Computed values

Crystal & Symmetry & System & Method & Remark & Result \\
\hline
4H-SiC:N (P63mc, 0.781% of Si sites, [N] = 3.8×10²⁰ cm⁻³) & - & ordered neutral k-site dopants, 4 C neighbors, undoped-host lattice (r2SCAN), site sym. m, w/o SOC & TASK on r2SCAN geometries & not checked against measurements; another form is close in energy, and other methods may prefer it; other states lie between the host-like edges & theoretical change in the gap between the host-like VBM and CBM on doping 0.006 eV \\
alpha-Al₂O₃ & R-3c & Oᵢ-Ga_Al pair, charge -1, spin 1/2, about C1 symmetry, nucleus: O with 3 Al at 1.85 to 1.98 Å and 1 O at 1.86 Å, part of the defect and with the most spin & HSE06 hybrid DFT & this charge is never the stable one & isotropic ¹⁷O HFCC -59.0 MHz; axial component of the ¹⁷O hyperfine tensor, (A∥ − A_iso)/2 -86.7 MHz; ¹⁷O quadrupolar coupling constant C_Q -6.03 MHz; η_EFG 0.53; net spin within the atom's Voronoi cell 0.485 electrons; s-projected spin magnetization within the atom's PAW sphere 0.010 electrons \\